DFT results

formula; symmetry; case; method; remark; result
reaction Co(Me-amd)2(g) → Co(s) + 2 CH3NCNCH3(g) + C2H4(g) + H2(g); -; Me-amd: N,N'-dimethylacetamidinate; optB88-vdW//rev-vdW-DF2; this method missed its lab check, putting depositions too far uphill; reaction free energy ΔG(T = 200 °C, pi = 1 bar for each gas) -0.11 eV
Zr-alloyed RP Sr5Ti4O13 (2 Ti → Zr per 2 f.u.); -; lowest arrangement found, stress-free, space group Cc, the ideal Ruddlesden-Popper cell's axes a ≤ b; LDA; "the same calculation in r2SCAN+rVV10 missed its lab check; the cell is polar, so this may be a frozen ferroelectric's response"; "soft phonon frequency for polarization along a 89 cm⁻¹; wavenumber of the soft transverse optical phonon polarised along b 89 cm⁻¹; soft-mode frequency (E ∥ c) 232 cm⁻¹; a-axis soft-mode contribution normalized to the a-axis ionic dielectric constant 0.15; relative contribution of the soft mode to the lattice dielectric constant along b 0.15; soft-mode fraction of the ionic dielectric tensor component ε_ion,cc 0.29"
HfO2 (polar orthorhombic Pca2₁) doped with Gd on 12.5% of the cation sublattice and charge-balanced by vacancies on 3.12% of O sites; -; -2% biaxially strained (001) film, disorder represented by a single Hf28Gd4O62 SQS, concerted polarization flip along the tetragonal pathway; r2SCAN+rVV10; 4f levels left out; "saddle-point volume per cation site 33.04 Å^3; computed bandgap energy (at the transition state) 4.5 eV"
scission of surface-bound Hf(CH2)(CH3) into surface-bound Hf(CH3) and CH2 on the Hf/N termination of HfN(100); -; -; harmonic transition-state theory on RPBE//rev-vdW-DF2; -; "log₁₀ of the forward rate constant kf (s⁻¹) at 200 °C -5.4; log₁₀ of the forward rate constant kf (s⁻¹) at 300 °C -2.3; log₁₀ of the forward rate constant kf (s⁻¹) at 400 °C -0.2; base-10 logarithm of the per-site reverse rate constant in s⁻¹ at 300 °C and unit coverages 11.7"
pre-reactive complex for gas-phase ligand exchange between In(CH3)3 and SiCl(CH3)3 to form In(CH3)2Cl and Si(CH3)4; -; multiplicity = 1; r2SCAN-D4//ωB97X-D3(BJ); not checked against measurements; relative enthalpy at 298 K (vs. separated reactants) -28.5 kJ/mol
gaseous CoCp(CO)(OH2)⁻; -; doublet, in loosely held pieces, anion of: aqua(carbonyl)(cyclopentadienyl)cobalt; ωB97X-D3(BJ); -; smallest Co–C separation 1.686 Å
loss of one H atom from adsorbed HCOOH to the Mo(321) surface, leaving HCOO* and H*, at a bromine precoverage of 6.3 atoms per nm²; -; surface cell area 1.11 nm²; r2SCAN+rVV10//rev-vdW-DF2; not checked against measurements; ΔE_rxn (species adsorbed separately) -1.03 eV
theta-Al2O3; C2/m; substitutional Ga on the Al site complexed with substitutional Hf on the Al site, charge 0, spin 1/2, on the Al site with 4 O at a mean 1.77 Å and the Al site with 6 O at a mean 1.93 Å, about C1 symmetry, nucleus: Al with 6 O at 1.83 to 2.00 Å, 3.06 Å from the atom with the most spin; PBEsol on HSE06 geometries; this charge is never the stable one; "quadrupole coupling constant CQ(²⁷Al) -3.70 MHz; Voronoi atomic spin population ρ 0.009 electrons"
Hf0.5Zr0.5O2 (polar orthorhombic Pca2₁) doped with Be on 3.12% of the cation sublattice and charge-balanced by vacancies on 1.56% of O sites; -; (001) growth plane, -2% biaxial strain, disorder represented by a single quasi-random Zr16Hf15BeO63 supercell; r2SCAN+rVV10; -; average bond length lav of Be 1.563 Å
pristine palladium (111) substrate; -; "O atom (bonded to C, and to Pd of the surface; accepting an H bond from O) of intact adsorbed acetylacetone (enol), θ = 0.95 nm⁻²"; RPBE ΔSCF on r2SCAN+rVV10 geometries; its lab check passed, but had no case like this; O 1s BE (vs. EF, one-point calibration to experiment) 530.28 eV
tetragonal (P42/nmc) Hf0.5Zr0.5O2 with Y on 12.5% of the cation sites and W on 6.25% of the cation sites; -; stress-free, one quasi-random Hf13Zr13Y4W2O64 cell; r²SCAN; "the same calculation in r2SCAN+rVV10 missed its lab check; the tetragonal cell is distorted, and is tetragonal only on average"; energy difference from the polar Pca2_1 phase, E − E(Pca2_1) -13.3 meV per formula unit
amorphous In-Ga-Zn oxide (In:Ga:Zn = 1:3:6); -; "Zn atom (neighbours O at 1.90, 2.02 and 2.27 Å; H at 1.62 Å; nearest metal Ga at 2.82 Å; 1.62 Å from the defect) at an O vacancy with one H 2.4 Å away (charge 0; as H on metal; the missing O was bonded to 1 Ga and 2 Zn; the metals nearest to the vacant site are Zn at 1.6 Å, Ga at 1.8 Å, Ga at 2.7 Å, Zn at 2.9 Å and Zn at 3.4 Å)"; HSE06 on r2SCAN geometries; "a learned potential made the glass; this form is never the stable one in HSE06"; "integrated s spin density within the atom's PAW sphere 0.004 electrons; p-electron spin moment of the atom within its PAW sphere 0.003 electrons; spin-up minus spin-down d occupation in the atom's PAW sphere 0.002 electrons"